Simulation summary

[r2SCAN] gallium monoarsenide, Cl_As defect, net magnetization 1 μB (q = +1), 0 μB (q = 0) (remark: one charge is never the lowest (negative U); from an extrapolated curve; such values missed their lab check): relaxation energy (charge +1, from the geometry of charge 0) = 1.11 eV, relaxation energy (charge 0, from the geometry of charge +1) = 0.58 eV
[DD-r²SCAN] CaF2 (space group Fm-3m), vacancy of Ca, net spin 1 μB at charge -1 and 0 μB at charge -2 (remark: such values missed their lab check): relaxation energy (charge -1, from the geometry of charge -2) = 2.59 eV, relaxation energy (charge -2, from the geometry of charge -1) = 4.14 eV